{"compound": "gas-phase reaction SiF3(NEt2) → SiHF3 + EtN=CHMe", "method": "PBE0-D3(BJ)", "remark": "not checked against measurements", "ΔH‡ (298 K), one step [kJ/mol]": 285.1, "ΔS‡ (298 K, 1 bar), one step [J/(mol K)]": -8}
{"compound": "α-gallium nitride", "system": "substitutional Bi impurity at the Ga site", "method": "DD-RSH-CAM", "remark": "a further charge may be stable", "highest stable charge state [e]": 2, "minimum stable charge state [e]": 0.00}
{"compound": "hydroxylated α-Al2O3(0001), with 15.3 bridging OH per nm²", "system": "band of the O-H stretch of OH bonded to two Al (the lower in wavenumber of 2 such; one mode per cell) at the reacting site before the step O-H* + SiMe3Cl → O-SiMe3* + HCl, 1.4 nm² cell", "method": "HSE06-D3(BJ)", "average length of the bonds undergoing the stretching vibration [Å]": 0.957}
{"compound": "a-SiO2 with 4.1 OH/nm²", "system": "etch step (*O)2Si(OH)2 + HCl(g) → (*O)2SiCl(OH) + H2O(g) (HCl replacing OH), site with one Si atom initially bonded to four O atoms (1.60, 1.63, 1.64, 1.64 Å), 1.45 nm² surface cell", "method": "ωB97M-V//r2SCAN+rVV10", "remark": "r2SCAN+rVV10 missed its lab check on barriers; one patch of a glass that a learned potential made; one site of one small amorphous model; the surface is metastable, as it has a lower form", "activation energy from the adsorbed state [eV]": 0.79, "E_TS relative to the separated reactants [eV]": 0.50, "reverse barrier height referenced to the adsorbed products [eV]": 0.32}
{"compound": "Ru(0001) with no preadsorbed species", "system": "band of the antisymmetric C-H stretch of CH3 bonded to Si (2 modes per cell) at the reacting site before the step Cl* + SiMe3* → SiMe3Cl (earlier: SiMe3Cl dissociates at its bond to Cl), cell area 1.0 nm²", "method": "rev-vdW-DF2", "average length of the bonds undergoing the stretching vibration [Å]": 1.102}
{"compound": "Si at the Σ13 (431)[-111] symmetric tilt grain boundary in bcc Mo", "system": "substituting for Mo, 0.99 solute atoms per nm²", "method": "r2SCAN + Landauer transport", "remark": "this method missed its lab check on pure metals' clean boundaries; may not be converged", "additional specific resistance due to the solute [fΩ m²]": 0.077, "specific resistance [fΩ m²]": 0.888, "average reflection probability R [%]": 51.3, "area-normalised Landauer conductance, G/A [×10¹⁵ S/m²]": 0.5777}
{"compound": "electron-impact polar dissociation of ZnF gas to F⁻ + Zn⁺", "method": "PBE0-D3(BJ)//ωB97X-D3(BJ)", "remark": "not checked against measurements", "0 K thermochemical threshold energy [eV]": 8.97}
{"compound": "isolated neutral Na–Pd atom pair", "system": "lowest state identified, spin-unrestricted SCF", "method": "scalar-relativistic CCSD(T)", "remark": "unlike r2SCAN's", "difference between the numbers of majority- and minority-spin electrons at 0.6 Å": 3}
{"compound": "an isolated pair of neutral In atoms", "system": "lowest electronic state found", "method": "scalar-relativistic r2SCAN", "energy gap between the two lowest electronic configurations found at 0.5 Å [eV]": 0.80, "energy gap between the two lowest electronic configurations found at 1.1 Å [eV]": 0.02, "energy gap between the two lowest electronic configurations found at 1.2 Å [eV]": 0.17, "energy gap between the two lowest electronic configurations found at 1.3 Å [eV]": 0.52, "energy gap between the two lowest electronic configurations found at 1.4 Å [eV]": 0.97, "energy gap between the two lowest electronic configurations found at 1.8 Å [eV]": 0.96}
{"compound": "isolated neutral Nb–Mo atom pair", "system": "lowest state identified, spin-unrestricted SCF", "method": "scalar-relativistic r2SCAN", "expectation value of the S² operator with the atoms 1.3 Å apart": 0.75, "expectation value of the S² operator with the atoms 1.4 Å apart": 0.75, "expectation value of the S² operator with the atoms 1.5 Å apart": 0.75, "expectation value of the S² operator with the atoms 1.6 Å apart": 0.75, "expectation value of the S² operator with the atoms 1.8 Å apart": 0.76, "expectation value of the S² operator with the atoms 2 Å apart": 1.74}
{"compound": "surface reaction AlBrI2* → AlI2* + Br* on the Al-terminated γ-TiAl(110) surface", "method": "r2SCAN+rVV10//rev-vdW-DF2", "remark": "the same calculation in rev-vdW-DF2 missed its lab check; the slab's lower magnetic state isn't used", "forward barrier E_a,fwd, referenced to the adsorbed reactant [eV]": 0.09, "E_a,app (from the gas-phase reactant) [eV]": -2.27}
{"compound": "the reaction Ir(acac)(CO)2(g) + 9/2 O2(g) → Ir(s) + 6 CO2(g) + CO(g) + 7/2 H2(g)", "system": "acac: acetylacetonate", "method": "ωB97M-V with measured sublimation enthalpies", "remark": "this method missed its lab check", "ΔH_298K for the reaction [eV]": -18.25}
{"compound": "NiAl(110) (clean surface)", "system": "C atom (bonded to O and Mo, and to Ni and Al of the surface; one of 2 alike) of intact adsorbed Mo(CO)6, surface coverage 1.08 nm⁻²", "method": "PBEsol ΔSCF on r2SCAN+rVV10 geometries", "remark": "not checked against measurements; at best metastable, as a reacted form is lower", "C 1s core-level shift (work function of the adsorbate-free surface added) with respect to C bound to O and Mo in gaseous molybdenum hexacarbonyl [eV]": -3.00}
{"compound": "substitutional Cl on the O site in amorphous In-Ga-O (In:Ga = 3:1)", "system": "O site with O–In bonds of 2.06, 2.07 and 2.10 Å before defect formation, ε_F at the CBM, μ = ½E(Cl2) and ½E(O2)", "method": "HSE06 (relaxed in HSE06)", "remark": "a learned potential made the glass; not checked against measurements; one site in one model", "energy required to form the defect in charge state +1 [eV]": 1.41}
{"compound": "low-density amorphous InGaZnO4 (4.75 g/cm³)", "system": "nearest metal to an H on metal at an O vacancy holding one H (charge +1)", "method": "r²SCAN", "remark": "such values missed their lab check; a learned potential made the glass", "average absolute value of e²qQ/h (C_Q) for ⁶⁷Zn at 4 such sites occupied by zinc [MHz]": 24.1, "unsigned ⁶⁷Zn QCC (C_Q), min. over 4 Zn sites [MHz]": 19.3, "highest absolute value of C_Q(⁶⁷Zn) across 4 Zn-occupied sites [MHz]": 30.8, "standard deviation (1σ) of the magnitude of the ⁶⁷Zn quadrupolar coupling constant C_Q over 4 Zn sites [MHz]": 5.3}
{"compound": "diamond cubic Si", "space_group": "Fd-3m", "system": "interstitial As, net spin 0 μB at charge +3 and 1 μB at charge +2", "method": "DD-r2SCAN", "remark": "the same atoms are lower as another defect; it has rearranged away from the named sites; one charge is never the lowest (negative U); one vibration describes it poorly; such values missed their lab check", "Huang–Rhys factor in charge state +3, starting from the geometry of charge state +2": 34, "effective phonon energy ħΩ in charge state +3, along the +3/+2 configuration coordinate [meV]": 28, "Huang–Rhys factor in charge state +2, starting from the geometry of charge state +3": 2.6, "effective phonon energy ħΩ in charge state +2, along the +3/+2 configuration coordinate [meV]": 15}
{"compound": "a-HfO2 (6.7 OH/nm²)", "system": "C atom (in C8H25HfN4; bonded to 3 H and N; one of 8 alike) of reacted Hf(NMe2)4 (turned into C8H25HfN4 (with H from the slab, on Hf and O)), surface coverage 0.84 nm⁻²", "method": "PBEsol ΔSCF on r2SCAN+rVV10 geometries", "remark": "its lab check passed, but had no case like this; one small patch, and a learned potential made the glass; other products may be lower", "C 1s XPS binding energy referred to the vacuum level of the surface before adsorption and calibrated to a single measured peak [eV]": 290.25}
{"compound": "gas-phase reaction TiF2Cl2 → TiFCl2 + F", "method": "a collision-limit estimate on PBE0-D3(BJ)", "remark": "not checked against measurements", "upper bound on log10(k∞/s⁻¹) at 200 °C": -40.0, "upper bound on log10(k∞/s⁻¹) at 300 °C": -30.0, "upper bound on log10(k∞/s⁻¹) at 400 °C": -23.0}
{"compound": "wurtzite AlN", "space_group": "P63mc", "system": "vacancy of Al next to a vacancy of N, in its lowest form at each charge", "method": "HSE06", "remark": "not checked against measurements", "hydrostatic strain-induced shift in formation energy for charge state q = -2 at ΔV/V = -1.5%, with E_F at the valence band maximum [meV]": 20, "hydrostatic strain-induced shift in formation energy for charge state q = -2 at ΔV/V = +1.5%, with E_F at the valence band maximum [meV]": -43, "strain-induced shift in formation energy under -2% in-plane biaxial strain on (001), q = -2, E_F = E_VBM [meV]": 435, "strain-induced shift in formation energy under +2% in-plane biaxial strain on (001), q = -2, E_F = E_VBM [meV]": -651, "strain-induced shift in formation energy for the lowest-energy defect orientation, uniaxial stress along [100], -1% strain, q = -2, E_F = E_VBM [meV]": 76, "strain-induced shift in formation energy for the lowest-energy defect orientation, uniaxial stress along [100], +1% strain, q = -2, E_F = E_VBM [meV]": -121}
{"compound": "MgO", "space_group": "Fm-3m", "system": "N on O's site, charge 0, spin 1/2, about D3d symmetry, nucleus: Mg with 5 O at 2.07 to 2.12 Å and 1 N at 2.14 Å, 2.14 Å from the atom with the most spin, mean of 6 alike", "method": "DD-PBE0 on HSE06 geometries", "remark": "the isotropic part lacks core polarization", "isotropic HFCC of magnesium-25 [MHz]": -0.55, "dipolar hyperfine constant b(²⁵Mg) with A∥ = a + 2b [MHz]": -0.89}
{"compound": "transition state in the aqueous cleavage of the Ge-O bond of Ge(GeH3)3-OH (a cluster model of germanium) by HF", "system": "3 further explicit waters, etchant at 1 mol/L, direct path with no adduct; at this point: Ge-F forms, Ge-O breaks and 4 H transfers", "method": "B3LYP-D4/C-PCM", "Ge-O bond distance (bond to the leaving group) [Å]": 1.980, "imaginary frequency magnitude [1/cm]": 472, "Ge-F distance (forming bond) [Å]": 2.277, "angle between the incoming and leaving groups at the reaction center [deg]": 170}
{"compound": "clean (100)-oriented TiN surface", "system": "(1-ethyl-1,4-cyclohexadiene)(ethylbenzene)ruthenium adsorbed on a full inhibitor layer of acetylacetone (enol) (bound by Hacac → C5H7O2* + ½ H2; 3.4 per nm²), less one molecule per cell,, cell footprint 1.78 nm², gas pressure set to 10 Pa", "method": "transition-state theory on r2SCAN+rVV10", "remark": "not checked against measurements; its electronic state is in doubt; with estimated vibrations", "log10(equilibrium coverage) of the molecularly adsorbed species at 250 °C, as a fraction of sites and with reactions neglected": -9.2}
{"compound": "short-circuited SrRuO3/BaTiO3/SrRuO3 (001) capacitor with a tetragonal P4mm film and RuO2-terminated electrodes", "system": "17 cation planes thick, ending in BaO, cubic perovskite SrRuO3 strained to fit the film, abrupt single-domain model, with Ca in place of all the outermost cations at its top interface", "method": "spin-polarized r2SCAN+rVV10 on geometries relaxed without spin", "remark": "not checked against measurements", "up-polarity energy with respect to down polarity [J/m^2]": -0.01}
{"compound": "reaction dmap* + NH3* → Hdmap* + NH2* on Cu(111)", "system": "Hdmap: 1-dimethylamino-2-propanol, dmap: 1-dimethylamino-2-propoxide", "method": "r2SCAN+rVV10//rev-vdW-DF2", "remark": "the same calculation in rev-vdW-DF2 missed its lab check", "ΔE‡ from the separately adsorbed reactants [eV]": 1.03}